Calculated properties

* Na2MnSn3O8 (R3m): HSE06 theoretical smallest direct band-gap energy Eg,dir 2.52 eV, crystallographic density Dx 4.90 g/cc, decomposition energy ΔEd (compound minus competing phases) 34 meV atom⁻¹